First-principles data

## MoFeSi in #62
r²SCAN+Gutzwiller results
mass enhancement by the Gutzwiller approximation: 1.17
root-mean-square local moment along one axis by the Gutzwiller approximation, on the most magnetic site: 1.69 μB

## TiTa<sub>2</sub>Co<sub>9</sub> in #164
r²SCAN+Gutzwiller results
mass enhancement by the Gutzwiller approximation: 1.19
root-mean-square local moment along one axis by the Gutzwiller approximation, on the most magnetic site: 1.47 μB

## Ba<sub>2</sub>Ru<sub>3</sub>O<sub>9</sub> in #197
r²SCAN+Gutzwiller results
mass enhancement by the Gutzwiller approximation: 1.09
root-mean-square local moment along one axis by the Gutzwiller approximation, on the most magnetic site: 1.62 μB

## ZrCo<sub>5</sub>Rh<sub>4</sub> in #83
r²SCAN+Gutzwiller results
mass enhancement by the Gutzwiller approximation: 1.29
root-mean-square local moment along one axis by the Gutzwiller approximation, on the most magnetic site: 1.55 μB

## HfTi<sub>2</sub>Cr<sub>3</sub>Ge<sub>3</sub> in #38, bands: pbesol
PBEsol+Gutzwiller results
mass enhancement by the Gutzwiller approximation: 1.16
electronic heat capacity coefficient γ by the Gutzwiller approximation, per formula unit: 53.7 mJ/(mol K²)
root-mean-square local moment along one axis by the Gutzwiller approximation, on the most magnetic site: 1.91 μB

## Ni<sub>5</sub>Rh<sub>6</sub>Be<sub>5</sub> in #123
PBEsol+Gutzwiller results
mass enhancement by the Gutzwiller approximation: 1.37
electronic heat capacity coefficient γ by the Gutzwiller approximation, per formula unit: 47.8 mJ/(mol K²)
root-mean-square local moment along one axis by the Gutzwiller approximation, on the most magnetic site: 1.86 μB

## TiCd<sub>2</sub> in #191
r²SCAN+Gutzwiller results
mass enhancement by the Gutzwiller approximation: 1.12
electronic heat capacity coefficient γ by the Gutzwiller approximation, per formula unit: 8.1 mJ/(mol K²)
root-mean-square local moment along one axis by the Gutzwiller approximation, on the most magnetic site: 1.67 μB

## Sr<sub>3</sub>Ti<sub>4</sub>Si<sub>16</sub>N<sub>28</sub> in #215
r²SCAN+Gutzwiller results
mass enhancement by the Gutzwiller approximation: 1.10
electronic heat capacity coefficient γ by the Gutzwiller approximation, per formula unit: 69.1 mJ/(mol K²)
root-mean-square local moment along one axis by the Gutzwiller approximation, on the most magnetic site: 1.29 μB